Computed values

With PBEsol, we obtain for Lu₂AsBi (space group R-3m) (on the lattice of Lu2PBi) a mean distance to the nearest neighbour of 2.840 Å and a mean distance from the As site to its 6 nearest neighbours of 2.785 Å. With PBE, we obtain for NaBa₂LaTi₄O₁₂ (space group P-42m) (on the lattice of NaPb2LaTi4O12) a mean distance to the nearest neighbour of 2.114 Å and a mean distance from the Ba site to its first shell of neighbours of 2.975 Å. Calculations on magnesium hafnate (MgHfO₃) (space group I4/mcm) (on the lattice of MgTiO3) with PBE yield a mean distance to the nearest neighbour of 2.000 Å and a mean distance from the Hf site to its 6 nearest neighbours of 1.969 Å. Calculations on sodium metaantimonate (NaSbO₃) (space group R-3) (on the lattice of NaBiO3) with PBEsol yield a mean distance to the nearest neighbour of 2.123 Å and a mean distance from the Sb site to its 6 nearest neighbours of 2.060 Å. With PBEsol, we obtain for CaH12O6I2 (space group P321) (on the lattice of CaH12O6Br2) a mean distance to the nearest neighbour of 1.197 Å and a mean distance from the I site to its 6 nearest neighbours of 2.405 Å. With PBE, we obtain for BFN (Ba₂FeNbO₆) (space group P4/mmm) (+3% biaxial strain in the (001) plane, other dimensions held) a mean distance to the nearest neighbour of 2.200 Å, a shortest distance from Nb to its first shell of neighbours of 1.964 Å and a longest distance from Nb to its first shell of neighbours of 2.080 Å. With PBEsol, we obtain for WCrO₆ (space group P4/mmm) (on the lattice of WMoO6) (remark: doubtful) a mean distance to the nearest neighbour of 1.882 Å and a mean distance from the Cr site to its 6 nearest neighbours of 1.884 Å. With PBEsol, we obtain for a sheet of WMoTe4 (+1% biaxial strain in its plane) a mean distance to the nearest neighbour of 2.720 Å, a height between the outermost atoms of 3.595 Å, a shortest distance from W to its first shell of neighbours of 2.722 Å and a longest distance from W to its first shell of neighbours of 2.725 Å. With PBEsol, we obtain for TiNbO₄ (space group I-4m2) (+1.12% shear strain between [100] and [001]) a mean distance to the nearest neighbour of 1.984 Å, a shortest distance from Ti to its first shell of neighbours of 1.979 Å and a longest distance from Ti to its first shell of neighbours of 2.008 Å. Calculations on TiTaMo6 (space group P4/mmm) (+3% uniaxial strain along [100], other dimensions held) with PBE yield a mean distance to the nearest neighbour of 2.749 Å, a shortest distance from Ti to its first shell of neighbours of 2.745 Å and a longest distance from Ti to its first shell of neighbours of 2.803 Å. Calculations on Nb₂W₂Mo (space group I4/mmm) (+4.5% biaxial strain in the (001) plane, other dimensions held) with LDA yield a mean distance to the nearest neighbour of 2.808 Å, a shortest distance from Mo to its first shell of neighbours of 2.826 Å and a longest distance from Mo to its first shell of neighbours of 2.826 Å. Calculations on GaTaCGe (space group P3m1) (+2% biaxial strain in the (0001) plane, other dimensions held) with PBE yield a mean distance to the nearest neighbour of 2.237 Å, a shortest distance from Ga to its first shell of neighbours of 2.025 Å and a longest distance from Ga to its first shell of neighbours of 2.661 Å. Calculations on SnGe (space group R-3m) (-4.5% biaxial strain in the (11-20) plane, other dimensions held) with r2SCAN yield a mean distance to the nearest neighbour of 2.531 Å, a shortest distance from Ge to its first shell of neighbours of 2.500 Å and a longest distance from Ge to its first shell of neighbours of 2.561 Å. With PBE, we obtain for MoCo₃ (space group P-6m2) (on the lattice of MoRu3) a mean distance to the nearest neighbour of 2.638 Å and a mean distance from the Co site to its 12 nearest neighbours of 2.706 Å. Calculations on InAl₂As₃ (space group P3m1) (on the lattice of InAl2Sb3) with PBE yield a mean distance to the nearest neighbour of 2.694 Å and a mean distance from the As site to its 4 nearest neighbours of 2.756 Å. Calculations on TiHf₃Se₄Te₄ (space group P3m1) (on the lattice of TiPt3Se4Te4) with PBE+D3(BJ) yield a mean distance to the nearest neighbour of 2.660 Å and a mean distance from the Hf site to its 6 nearest neighbours of 2.679 Å. With PBE, we obtain for Ta₂Nb₂C₂TeS (space group Pmm2) (+3% uniaxial strain along [010], other dimensions held) a mean distance to the nearest neighbour of 2.406 Å, a shortest distance from C to its first shell of neighbours of 2.246 Å and a longest distance from C to its first shell of neighbours of 2.407 Å. Calculations on TiMoS₄ (space group P-6m2) (+1.5% shear strain between [11-20] and [1-100]) with r2SCAN+D3(BJ) yield a mean distance to the nearest neighbour of 2.408 Å, a shortest distance from Mo to its first shell of neighbours of 2.411 Å and a longest distance from Mo to its first shell of neighbours of 2.424 Å. With PBE, we obtain for LiCuO (space group I4/mmm) (+2.25% shear strain between [110] and [001]) a mean distance to the nearest neighbour of 1.898 Å, a shortest distance from Cu to its first shell of neighbours of 1.864 Å and a longest distance from Cu to its first shell of neighbours of 1.864 Å. With r2SCAN, we obtain for SnS2O6 (space group Pa-3) (on the lattice of SnSe2O6) a mean distance to the nearest neighbour of 1.607 Å and a mean distance from the S site to its 3 nearest neighbours of 1.549 Å. With PBE, we obtain for α-caesium antimony chloride (space group P321) (-2.25% biaxial strain in the (11-20) plane, other dimensions held) a mean distance to the nearest neighbour of 2.849 Å, a shortest distance from Cs to its first shell of neighbours of 3.727 Å and a longest distance from Cs to its first shell of neighbours of 4.006 Å. With r2SCAN, we obtain for GeSc2Se2Te2 (space group I-4m2) (+2.25% uniaxial strain along [100], other dimensions held) a mean distance to the nearest neighbour of 2.796 Å, a shortest distance from Se to its first shell of neighbours of 2.735 Å and a longest distance from Se to its first shell of neighbours of 2.904 Å. Calculations on GeSnO₄ (space group P-4m2) (on the lattice of HfSnO4) with PBEsol yield a mean distance to the nearest neighbour of 1.990 Å and a mean distance from the Ge site to its 4 nearest neighbours of 1.964 Å. Calculations on Sr2ZrTiO6 (space group Amm2) (on the lattice of Ba2ZrTiO6) with PBEsol yield a mean distance to the nearest neighbour of 2.072 Å and a mean distance from the Sr site to its 12 nearest neighbours of 2.915 Å. Calculations on a 2D form of tin(IV) sulfide (SnS₂) (+1.5% biaxial strain in its plane) with r2SCAN yield a mean distance to the nearest neighbour of 2.590 Å, a height between the outermost atoms of 2.887 Å, a shortest distance from Sn to its first shell of neighbours of 2.590 Å and a longest distance from Sn to its first shell of neighbours of 2.590 Å. With PBEsol, we obtain for zirconium orthosilicate (ZrSiO₄) (space group P6₃mc) (+3% biaxial strain in the (0001) plane, other dimensions held) a mean distance to the nearest neighbour of 1.707 Å, a shortest distance from Si to its first shell of neighbours of 1.654 Å and a longest distance from Si to its first shell of neighbours of 1.657 Å. Calculations on cubic La2O3 (space group Ia-3) (+2.4% biaxial strain in the (111) plane, other dimensions held) with r2SCAN yield a mean distance to the nearest neighbour of 2.452 Å, a shortest distance from La to its first shell of neighbours of 2.434 Å and a longest distance from La to its first shell of neighbours of 2.527 Å. With PBEsol, we obtain for a 2D form of niobium(IV) telluride (NbTe₂) a mean distance to the nearest neighbour of 2.781 Å, a height between the outermost atoms of 3.684 Å, a lattice constant a of 3.609 Å and a mean distance from the Nb site to its 6 nearest neighbours of 2.781 Å. With PBEsol, we obtain for ScAlN₂ (space group C2/m) (+3% biaxial strain in the (001) plane, other dimensions held) a mean distance to the nearest neighbour of 2.120 Å, a shortest distance from Sc to its first shell of neighbours of 2.141 Å and a longest distance from Sc to its first shell of neighbours of 2.265 Å. Calculations on FeAs (space group P63/mmc) (on the lattice of FeSb) with PBEsol yield a mean distance to the nearest neighbour of 2.534 Å and a mean distance from the As site to its 6 nearest neighbours of 2.594 Å. Calculations on a 2D form of MnPO₃ with PBE (remark: not the ground state) yield a mean distance to the nearest neighbour of 1.705 Å, a height between the outermost atoms of 2.696 Å, a lattice constant a of 5.178 Å and a mean distance from the O site to its first shell of neighbours of 1.563 Å. Calculations on KAlTi₂O₆ (space group P4/mmm) (on the lattice of KScTi2O6) with PBE yield a mean distance to the nearest neighbour of 2.059 Å and a mean distance from the Al site to its 12 nearest neighbours of 2.567 Å.